Calculated properties

At the PET-OMat-S (machine-learned potential) level, Pb₅S₃SeTe (#160) shows a formation energy of -0.52 eV/atom.
At the GGA-PBEsol level, the V_{Ti}[0] defect (site 1 of 2) in CN₂Ti₃ (#12) (30-atom cell, μi = μi(pure element)) shows a formation energy of 5.20 eV.
At the r²SCAN level, LaThZn (#46) shows a formation energy of -0.14 eV/atom.
According to r²SCAN, C₃GePb₂Si₂ (#42) (remark: doubtful: it includes the strain energy of another functional's geometry) has an energy of mixing from PbSiGe2 and PbSiC2 in the P-4m2 structure of 166.8 meV/atom.
At the PBE+D3(BJ) level, a sheet of LaNbN2Cl2 (R3m) (1 layer) shows a formation energy of -1.51 eV/atom.
At the LDA level, a neutral Ga vacancy in a sheet of GaTe (under +2.4% of biaxial strain in its plane, 36-atom cell) shows a net spin moment of the cell of 1 μB and a largest spin moment on one atom of 0.257 μB.
According to GGA-PBEsol, the AsTa(112̄0) surface (#187) (slab thickness = 8.4 Å) has a theoretical band gap of 0.00 eV.
According to GGA-PBE, GeO₄Sn (#65) has a lattice constant a of 6.527 Å, a lattice constant b of 6.645 Å, a lattice constant c of 3.087 Å, a density of 6.334 g/cm³, a mean distance to the nearest neighbour of 1.952 Å and a shortest distance between two atoms of 1.909 Å.